Computed values

RPBE//r2SCAN+rVV10 run on Si0.5Ge0.5(100)(2×1) with two Cl per dimer (one on each atom), etch step (*Ge)2(*GeCl)SiCl → the surface without it + SiCl2(g) (SiCl2 leaving, with its neighbour's Cl), at the Si that starts bonded to Cl at 2.04, Ge at 2.38, Ge at 2.39 and Ge at 2.46 Å, whose 2.39 Å bond breaks, whose 2.38 Å bond breaks, whose 2.46 Å bond breaks, 1.22 nm² cell (remark: not checked against measurements; for the first to leave a perfect terrace; one random arrangement of the alloy) finished: reaction energy (to the adsorbed products, before desorption) = 2.67 eV
transition-state theory on ωB97M-V//PBE0-D3(BJ) run on the gas-phase reaction Hf(tBu)4 → HfH(tBu)3 + Me2C=CH2 (remark: not checked against measurements) finished: log10 of the high-pressure rate constant in s⁻¹ (200 °C) = -3.9, log10 of the high-pressure rate constant in s⁻¹ (300 °C) = -0.9, log10 of the high-pressure rate constant in s⁻¹ (400 °C) = 1.3
RPBE//rev-vdW-DF2 run on the reaction MoCl5* + AlH3* → AlH3Cl* + MoCl4* on Mo(110) (remark: only an estimate, as no saddle converged) finished: activation barrier from the separately adsorbed reactants = 0.58 eV
rev-vdW-DF2 run on Si2 adsorbed on Co/Si-terminated CoSi(100) finished: net Bader charge on the adsorbate = 0.21 e, work function change on adsorption (one adsorbate per 1.17 nm²) = 0.13 eV, highest harmonic wavenumber of the adsorbate = 297 cm-1